DFT results

compound & space group & system & functional & remark & result \\
\hline
Nb4Pt & Fmmm & (100) surface, 6.9 Å film & r²SCAN & - & mean distance to the nearest neighbour 2.705 Å; distance between the film's outermost nuclei 5.326 Å; shortest distance between two atoms 2.665 Å \\
Ti6Bi2N & P-3m1 & (0001) surface, 14.4 Å film & r²SCAN & - & mean distance to the nearest neighbour 2.269 Å; distance between the film's outermost nuclei 12.74 Å; shortest distance between two atoms 2.045 Å \\
Al$_{4}$AuBa$_{2}$Pt & - & (010)-cut slab, slab thickness of about 8 Å, indexed in the ordered cell, Al atoms nearest the surface replaced with Ga & PBEsol & - & mean distance to the nearest neighbour 2.701 Å; height between the outermost atoms 6.577 Å; distance from a replaced site to the nearest atom of the rest of the film 2.526 Å \\
BaCaZn & C2/m & (110) surface, 8.5 Å film & r²SCAN & - & mean distance to the nearest neighbour 2.998 Å; distance between the film's outermost nuclei 7.633 Å; shortest distance between two atoms 2.440 Å \\
(1 0 0)-oriented HfIr$_{2}$Sc surface & No. 139 & 8.8 Å thick layer & r²SCAN & - & mean distance to the nearest neighbour 2.739 Å; distance between the film's outermost nuclei 7.107 Å; shortest distance between two atoms 2.653 Å \\
(11$\bar{2}$0)-oriented AlBN$_{2}$ surface & No. 160 & 7.1 Å thick layer & HSE06 & - & mean distance to the nearest neighbour 1.588 Å; distance between the film's outermost nuclei 5.942 Å; shortest distance between two atoms 1.450 Å \\
(1 0 0)-oriented Ge$_{2}$LaMnNb surface & No. 119 & 4.0 Å thick layer & PBEsol & - & mean distance to the nearest neighbour 2.609 Å; distance between the film's outermost nuclei 2.678 Å; shortest distance between two atoms 2.479 Å \\
AuCu4 & I4/mmm & (110) surface, 7.7 Å film & r²SCAN & - & mean distance to the nearest neighbour 2.483 Å; distance between the film's outermost nuclei 6.123 Å; shortest distance between two atoms 2.427 Å \\
(0 0 1)-oriented B19 IrW surface & - & 4.8 Å thick layer & r²SCAN & - & mean distance to the nearest neighbour 2.661 Å; distance between the film's outermost nuclei 2.863 Å; shortest distance between two atoms 2.661 Å \\
(1 0 0)-oriented Cr$_{2}$MnO$_{8}$Ta surface & No. 65 & 9.5 Å thick layer & r²SCAN & not the ground state & mean distance to the nearest neighbour 1.883 Å; distance between the film's outermost nuclei 8.780 Å; shortest distance between two atoms 1.783 Å \\
Sr2Sc2Bi2S & I4/mmm & (100) surface, 12.2 Å film & r²SCAN & - & mean distance to the nearest neighbour 2.793 Å; distance between the film's outermost nuclei 10.25 Å; shortest distance between two atoms 2.429 Å \\
(1 1 0)-oriented CsCl-type CdLu surface & - & 10.2 Å thick layer & r²SCAN & - & mean distance to the nearest neighbour 3.150 Å; distance between the film's outermost nuclei 7.781 Å; shortest distance between two atoms 3.145 Å \\
(0 0 1)-oriented ordered Mg$_{0.5}$Zn$_{0.5}$SiO$_{3}$ surface & No. 15 & 9.9 Å thick layer & HSE06 & - & mean distance to the nearest neighbour 1.677 Å; distance between the film's outermost nuclei 8.727 Å; shortest distance between two atoms 1.547 Å \\
(1 0 0)-oriented Rh$_{2}$Sb surface & No. 62 & 8.5 Å thick layer & r²SCAN & - & mean distance to the nearest neighbour 2.595 Å; distance between the film's outermost nuclei 7.593 Å; shortest distance between two atoms 2.561 Å \\
(0 1 0)-oriented C$_{5}$Ta$_{3}$W$_{2}$ surface & No. 71 & 8.8 Å thick layer & r²SCAN & - & mean distance to the nearest neighbour 2.142 Å; distance between the film's outermost nuclei 7.187 Å; shortest distance between two atoms 2.064 Å \\
AuBi$_{2}$Y & - & (101)-cut slab, ~8 Å thick ({112} of the parent tetragonal lattice), outermost Bi replaced by Sn & PBEsol & - & mean distance to the nearest neighbour 2.975 Å; height between the outermost atoms 7.456 Å; distance from a replaced site to the nearest atom of the rest of the film 2.705 Å \\
CaHgI2 & R-3m & (11-20) surface, 15.4 Å film & HSE06 & - & mean distance to the nearest neighbour 3.246 Å; distance between the film's outermost nuclei 13.90 Å; shortest distance between two atoms 2.973 Å \\
BeAg2SnSe4 & I-4 & (100) surface, 5.9 Å film & r²SCAN & - & mean distance to the nearest neighbour 2.372 Å; distance between the film's outermost nuclei 4.704 Å; shortest distance between two atoms 2.201 Å \\
(10$\bar{1}$1)-oriented Fe$_{6}$HfSn$_{6}$ surface & No. 191 & 4.1 Å thick layer & PBEsol & not the ground state & mean distance to the nearest neighbour 2.547 Å; distance between the film's outermost nuclei 3.764 Å; shortest distance between two atoms 2.334 Å \\
(10$\bar{1}$1)-oriented Mn$_{3}$Sb$_{2}$ surface & No. 166 & 9.0 Å thick layer & PBEsol & - & mean distance to the nearest neighbour 2.530 Å; distance between the film's outermost nuclei 8.177 Å; shortest distance between two atoms 2.433 Å \\
(10$\bar{1}$0)-oriented Cr$_{3}$Ge$_{2}$V$_{3}$ surface & No. 155 & 7.5 Å thick layer & PBEsol & - & mean distance to the nearest neighbour 2.301 Å; distance between the film's outermost nuclei 6.168 Å; shortest distance between two atoms 2.136 Å \\
(1 1 0)-oriented LiRuSiTa surface & No. 216 & 14.8 Å thick layer & r²SCAN & - & mean distance to the nearest neighbour 2.546 Å; distance between the film's outermost nuclei 15.02 Å; shortest distance between two atoms 2.446 Å \\
(1 1 0)-oriented Pt$_{2}$Si$_{2}$Zn surface & No. 12 & 8.2 Å thick layer & PBEsol & - & mean distance to the nearest neighbour 2.403 Å; distance between the film's outermost nuclei 7.255 Å; shortest distance between two atoms 2.331 Å \\
(0 1 0)-oriented In$_{3}$Ni$_{7}$ surface & No. 12 & 7.6 Å thick layer & r²SCAN & - & mean distance to the nearest neighbour 2.483 Å; distance between the film's outermost nuclei 6.297 Å; shortest distance between two atoms 2.415 Å \\
(1 1 0)-oriented ordered InGa$_{0.5}$Al$_{0.5}$Se$_{3}$ surface & No. 15 & 8.7 Å thick layer & HSE06 & - & mean distance to the nearest neighbour 2.422 Å; distance between the film's outermost nuclei 7.944 Å; shortest distance between two atoms 2.324 Å \\
Ba2Sn3O8 & C2/m & (110) surface, 17.1 Å film & HSE06 & - & mean distance to the nearest neighbour 2.117 Å; distance between the film's outermost nuclei 15.14 Å; shortest distance between two atoms 1.929 Å \\
TaNbCo2 & P21/m & (010) surface, 3.9 Å film & r²SCAN & - & mean distance to the nearest neighbour 2.324 Å; distance between the film's outermost nuclei 1.853 Å; shortest distance between two atoms 2.321 Å \\
CGa$_{2}$V$_{6}$ & - & (101)-cut slab, slab thickness of about 9 Å, indexed in the ordered cell, V atoms nearest the surface replaced with Nb & PBEsol & - & mean distance to the nearest neighbour 2.153 Å; height between the outermost atoms 7.649 Å; distance from a replaced site to the nearest atom of the rest of the film 2.016 Å \\
(3 1 1)-oriented L12 NbRu$_{3}$ surface & - & 3.5 Å thick layer & r²SCAN & - & mean distance to the nearest neighbour 2.501 Å; distance between the film's outermost nuclei 2.016 Å; shortest distance between two atoms 2.446 Å \\
TaWS3Se & Pm & sheet, 1 layer & r2SCAN+D3(BJ) & - & mean distance to the nearest neighbour 2.440 Å; height between the outermost atoms 3.251 Å; lattice constant a 3.291 Å; lattice constant b 5.708 Å \\
(1 1 0)-oriented SSb$_{2}$W surface & No. 12 & 6.3 Å thick layer & r²SCAN & - & mean distance to the nearest neighbour 2.530 Å; distance between the film's outermost nuclei 5.629 Å; shortest distance between two atoms 2.228 Å \\
(1 1 0)-oriented ordered CoGa$_{0.75}$Al$_{0.25}$ surface & No. 123 & 8.0 Å thick layer & PBEsol & - & mean distance to the nearest neighbour 2.413 Å; distance between the film's outermost nuclei 6.405 Å; shortest distance between two atoms 2.364 Å \\